Computed values

formula & system & functional & remark & Si-Si distance at the transition state (a bond that the reaction breaks, shorter of two) [Å] & Si-Si distance at the transition state (a bond that the reaction breaks, longer of two) [Å] & lower bound on the barrier's imaginary frequency along the reaction coordinate at the transition state [1/cm] \\
\hline
Si(111):F with one F per top Si & etch step (*Si)2SiF2 → the surface without it + SiF2(g) (SiF2 leaving; once the site has reacted with 1 F2), surface unit cell of 1.15 nm² & r2SCAN+rVV10 & an adsorbed atom starts beneath the surface & 3.11 & 4.52 & 41 \\